DFT results

monoclinic ZrO2 (space group P21/c), F on O's site next to interstitial H, charge +1, spin 1/2, on the O site with 3 Zr at a mean 2.09 Å, about C1 symmetry, nucleus: Zr with 6 O at 2.11 to 2.21 Å and 1 F at 2.23 Å, with the most spin | HSE (remark: this charge is never the stable one) | net spin within the atom's Voronoi cell: 0.401 electrons | site-projected net spin of s character (PAW sphere): 0.032 electrons | atomic p spin population ρ_p (PAW sphere): 0.001 electrons | d-orbital spin population in the atom's PAW sphere: 0.296 electrons | f-electron spin density integrated over the atomic PAW sphere: 0.001 electrons
SiH2(NEt2)2 adsorbed on bare Ge(100), with buckled dimers (p(2×2)), coverage 0.39 per nm², intact | r2SCAN+rVV10 (remark: this method missed its lab check) | adsorption energy (negative if bound): -1.54 eV
Si0.5Ge0.5(100) (2×1) reconstruction with one Cl on each atom of the dimers, etch step (*Ge)(*GeCl)(*Si)SiCl + HCl(g) → (*GeCl)(*Si)SiCl2 + *GeH (HCl breaking the Si-Ge back bond), 1.22 nm² supercell | transition-state theory on rev-vdW-DF2//r2SCAN+rVV10 (remark: r2SCAN+rVV10 missed its lab check on barriers; one random arrangement of the alloy) | log10 of the reaction rate per free site (s⁻¹) from the gas at 1 Torr and 25 °C: -19.8 | log10 of the reaction rate per free site (s⁻¹) from the gas at 1 Torr and 250 °C: -10.1 | log10 of the reaction rate per free site (s⁻¹) from the gas at 1 Torr and 600 °C: -4.8 | log10 of the kinetic constant in s⁻¹ for the adsorbed molecule passing over the barrier at 25 °C: -13.0
Mo(110) (clean surface), full inhibitor layer of diethyl sulfide (bound by Et2S → C2H5S* + C2H5*), 1.54 nm² supercell, coverage of 2.6 molecules/nm² | optB88-vdW//r2SCAN+rVV10 (remark: r2SCAN+rVV10 missed its lab check on layers' densities and losses) | mean ΔE_rxn per molecule: -3.12 eV | adsorption reaction energy of the weakest-bound molecule in the layer (negative = exothermic): -2.95 eV
CH2NH adsorbate on Co(0001) | rev-vdW-DF2 (remark: this method missed its lab check on binding energies) | ΔG_ads (harmonic approximation, 200 °C, 10 Pa): -0.24 eV | ΔG_ads (harmonic approximation, 300 °C, 10 Pa): 0.03 eV | ΔG_ads (harmonic approximation, 400 °C, 10 Pa): 0.30 eV
low-density a-InGaZnO4 (ρ = 4.75 g/cm³), O atom (bonded to 1 In, 1 Ga and 1 Zn; 2.69 Å from the defect) at interstitial H (charge -1; as a hydroxyl; nearest metals Ga at 2.4 Å, In at 2.5 Å, In at 2.6 Å, In at 2.8 Å and Ga at 3.0 Å) | LAK on r2SCAN geometries (remark: such values missed their lab check; a learned potential made the glass; it may ionize in a larger cell; metals trap two of the electrons, and in HSE06 such forms are almost never as stable as charge +1; the sign means little, as η is near 1) | ¹⁷O quadrupolar coupling constant C_Q: -4.92 MHz
Ru (space group P63/mmc, hexagonal), Li replacing Ru at the peak of the γ-surface path for a 1/3[-12-10] displacement on (10-10) | RPBE on r2SCAN geometries (remark: not checked against measurements) | E_seg at the site nearest the fault plane, negative for binding: -0.408 eV | ΔE_seg (most favorable site near the fault, negative = segregation favored): -0.474 eV
the gas-phase reaction SbH2(NEtMe) → SbH2 + NEtMe | CCSD(T)//PBE0-D3(BJ) (remark: not checked against measurements) | bond dissociation enthalpy at 298 K: 205.6 kJ mol⁻¹
C (space group Fd-3m, cubic), point defect Mg_i, net charge +2 e | HSE06 (partly with r2SCAN force constants) + T-matrix (remark: not checked against measurements; from a small supercell, whose images affect the defect strongly) | frequency of resonant phonon scattering: 11 THz
clean TiN(100) surface, reaction Mo(cht)(CO)3 → MoC10H8O3* (in which its C bonds to the surface's N; Mo(cht)(CO)3 = tricarbonyl(cycloheptatriene)molybdenum), 10 Pa gas pressure, 1.16 nm² cell | transition-state theory on r2SCAN+rVV10 (remark: this method missed its lab check on sticking probabilities; the adsorbed molecule has a nearly broken bond; the product can fall back, so it assumes a further step that takes 1 s; with estimated vibrations) | log10 of the net rate per site in s⁻¹ at 150 °C, for this reaction in the absence of competing ones: -7.1 | log10 of the net rate per site in s⁻¹ at 250 °C, for this reaction in the absence of competing ones: -5.7 | log10 of the net rate per site in s⁻¹ at 350 °C, for this reaction in the absence of competing ones: -4.7 | log10 of the net rate per site in s⁻¹ at 450 °C, for this reaction in the absence of competing ones: -4.1
gas-phase dipolar dissociation e⁻ + Si(SiH3) → Si⁺ + SiH3⁻ + e⁻ | r2SCAN-D4//ωB97X-D3(BJ) (remark: not checked against measurements) | 0 K thermochemical threshold energy: 9.43 eV
reaction star-C4* → CCC* + C* on Si-terminated PtSi(011) (axes b < a < c), star-C4: three bare carbon atoms around a fourth | rev-vdW-DF2 (remark: this method missed its lab check; the surface itself rearranges) | activation barrier relative to the adsorbed reactant: 0.69 eV
Si2N2O (space group Cmc21), vacancy of Si, net spin 1 μB at charge -1 and 0 μB at charge -2, in a metastable form at charge -2 | DD-r2SCAN (remark: one charge is never the lowest (negative U); such values missed their lab check) | full width at half maximum of the emission band at 0 K for electron capture at charge -1: 0.74 eV | PL band width W(0 K) for hole capture by the -2 state: 0.72 eV
bcc W | PBEsol + Boltzmann transport | ρ_ph(295 K): 5.04 μΩ cm | ρ_ph(373 K): 6.49 μΩ cm | ρ_ph(673 K): 11.9 μΩ cm
(Be, F) co-doped anatase TiO2 (1 Be_Ti + 2 F_O in 8 f.u.), relaxed to zero stress, lowest-energy configuration sampled, SG P1, axes as in ideal anatase, a ≤ b | DFT-LDA (remark: not checked against measurements; the cell is polar, so this may be a frozen ferroelectric's response; includes local shifts around the defects) | point-charge polarization with formal ionic charges: 17.1 μC/cm²
Si (space group Fd-3m, cubic), brittle cleavage along a (100) sheet of Bi solutes occupying Si lattice sites, Bi areal density 1.69 nm⁻², i.e. 1 per 4 in-plane primitive cells, uncharged cell, interlayer spacing 1.36 Å at the cut | r²SCAN | tensile stress across the cleavage plane when rigidly opened by 2.2 Å: 4.44 GPa
CaPtIn2 (space group Cmcm, orthorhombic), r2SCAN-optimized geometry with lattice parameters a < c < b | r2SCAN + Boltzmann transport with a constant mean free path (remark: this method missed its lab check; the bands' parts of the mean Hall coefficient nearly cancel, so unequal scattering could change even its sign) | low-field ordinary Hall constant at 295 K for a field applied along the a direction (positive if hole-like): 0.386 ×10⁻¹⁰ m³/C | low-field Hall coefficient R_0 for H ∥ b at T = 295 K: 2.51 ×10⁻¹⁰ m³/C | low-field ordinary R_H (295 K, H ∥ c): -2.08 ×10⁻¹⁰ m³/C | orientation-averaged normal Hall coefficient at 295 K (low field, negative for n-type conduction): 0.271 ×10⁻¹⁰ m³/C
tetragonal (P42/nmc) HfO2 with Al on 6.25% of the cation sites and Ta on 6.25% of the cation sites, clamped to the polar phase's (001) plane at +2% biaxial strain, in its own lowest orientation, one quasi-random Hf28Al2Ta2O64 cell | GGA-PBEsol (remark: the same calculation in r2SCAN+rVV10 missed its lab check; the tetragonal cell is distorted, and is tetragonal only on average) | average low-frequency dielectric constant at constant strain: 33.9 | strain-clamped static relative permittivity normal to the film, fourfold axis perpendicular to the film normal: 36.2 | smallest eigenvalue of the static ε_r tensor at zero strain change: 18.1 | intermediate principal clamped static permittivity ε^S: 34.2 | largest eigenvalue of the static dielectric tensor at fixed strain: 49.4
Hf3Ge2 (space group P4/mbm, tetragonal), structure optimized with r2SCAN | LAK | a-axis ρ₀λ figure of merit in the constant-mean-free-path approximation: 18.5 ×10⁻¹⁶ Ω m² | ρ₀λ product along c (constant mean free path approximation): 13.4 ×10⁻¹⁶ Ω m² | ρλ product (constant mean free path, from the direction-averaged conductivity): 16.4 ×10⁻¹⁶ Ω m²
Si3N4 (space group P63/m), cleavage through a sheet of interstitial H in the (10-10) plane, β-Si3N4-type structure, 4.53 H per nm² or 1 per primitive cell of the plane, neutral cell, cut between atomic planes 1.24 Å apart, with Si outermost on both sides | r²SCAN (remark: on a k-mesh that may miss the band edges) | computed band-gap energy at an unrelaxed cleavage opening of 2.2 Å: 0.00 eV
gas-phase ion-pair formation e⁻ + CH2tBu → tBu⁺ + CH2⁻ + e⁻, parent molecule: neopentyl radical | ωB97M-V//ωB97X-D3(BJ) (remark: not checked against measurements) | 0 K thermochemical threshold energy: 9.99 eV
tetragonal P42/nmc ZrO2 with La and Ta substituting 3.12% and 3.12% of the cations, respectively, stress-free, Zr30LaTaO64 SQS supercell, one configuration | DFT-LDA (remark: not checked against measurements) | shortest lattice parameter of the pseudocubic cell: 5.044 Å | intermediate axis length of the pseudocubic unit cell: 5.053 Å | maximum pseudocubic lattice parameter: 5.127 Å
gaseous InH2(NEtMe)⁺, doublet, cation of: (ethylmethylamido)dihydridoindium | ωB97X-D3(BJ) | ZPVE: 3.304 eV
hydroxylated m-HfO2(-111) with terminal and bridging OH coverages of 2.3 and 2.3 nm⁻², Ru atom (bonded to 10 C) of intact adsorbed (2,4-dimethylpentadienyl)(ethylcyclopentadienyl)ruthenium, adsorbate coverage of 0.76 per nm² | PBEsol ΔSCF on r2SCAN+rVV10 geometries (remark: not checked against measurements; less sure for a transition metal in a compound) | core-level Ru 3d5/2 binding-energy shift (relative to Ru bonded to 10 C in gaseous Ru(EtCp)(dmpd)): -0.05 eV